Compound & Space group & Theory & Cohesive energy E_coh from diffusion quantum Monte Carlo [eV/atom] & measured \\
\hline
NaGe2N3 & Cmc21 & diffusion Monte Carlo on cohesion (with LDA's fixed nodes) & 4.29 & - \\
Y4MgS7 & No. 8 & diffusion Monte Carlo on cohesion (with LDA's fixed nodes) & 5.54 & - \\
(ClOF2)(PF6) & No. 33 & diffusion Monte Carlo on cohesion (with LDA's fixed nodes) & 2.99 & - \\
SbTeBr & No. 156 & diffusion Monte Carlo on cohesion (with LDA's fixed nodes) & 2.50 & - \\
ZrGeO4 & No. 88 & diffusion Monte Carlo on cohesion (with LDA's fixed nodes) & 6.36 & - \\
ScB3O6 & No. 5 & diffusion Monte Carlo on cohesion (with LDA's fixed nodes) & 6.82 & - \\
Sr3CaO4 & No. 221 & diffusion Monte Carlo on cohesion (with LDA's fixed nodes) & 5.20 & - \\
As2Se5 & No. 43 & diffusion Monte Carlo on cohesion (with LDA's fixed nodes) & 2.64 & - \\
Li2Ca4Si4O13 & No. 2 & diffusion Monte Carlo on cohesion (with LDA's fixed nodes) & 5.95 & - \\
BN & P63/mmc & diffusion Monte Carlo on cohesion (with LDA's fixed nodes) & 6.82 & cohesive energy 6.6 eV per atom (hexagonal) \\
BeAl2SiN4 & No. 31 & diffusion Monte Carlo on cohesion (with LDA's fixed nodes) & 5.82 & - \\
MgAl2Te4 & No. 82 & diffusion Monte Carlo on cohesion (with LDA's fixed nodes) & 3.40 & - \\
NaSrAsO4 & No. 169 & diffusion Monte Carlo on cohesion (with LDA's fixed nodes) & 4.67 & - \\
NaSrPO4 & P61 & diffusion Monte Carlo on cohesion (with LDA's fixed nodes) & 5.36 & - \\
BaSiTeO6 & No. 149 & diffusion Monte Carlo on cohesion (with LDA's fixed nodes) & 5.10 & - \\
Cs3SbH2 & No. 2 & diffusion Monte Carlo on cohesion (with LDA's fixed nodes) & 2.01 & - \\
Sr-åkermanite (Sr2MgSi2O7) & - & diffusion Monte Carlo on cohesion (with LDA's fixed nodes) & 6.10 & - \\
Sr2NI & No. 166 & diffusion Monte Carlo on cohesion (with LDA's fixed nodes) & 3.73 & - \\
K2SeBr6 & No. 225 & diffusion Monte Carlo on cohesion (with LDA's fixed nodes) & 2.33 & - \\
B6O & Cmcm & diffusion Monte Carlo on cohesion (with LDA's fixed nodes) & 6.33 & - \\
C2N2 & No. 61 & diffusion Monte Carlo on cohesion (with LDA's fixed nodes) & 5.50 & - \\
RbOH & No. 36 & diffusion Monte Carlo on cohesion (with LDA's fixed nodes) & 3.40 & - \\
KSrP & No. 62 & diffusion Monte Carlo on cohesion (with LDA's fixed nodes) & 2.85 & - \\
BaSiN2 & No. 64 & diffusion Monte Carlo on cohesion (with LDA's fixed nodes) & 5.46 & - \\